compound & space group & method & bulk modulus [GPa] \\
\hline
Rb2PdH6 & Fm-3m, cubic & PET-OMat-S+D3(BJ) (machine-learned potential) & 16 \\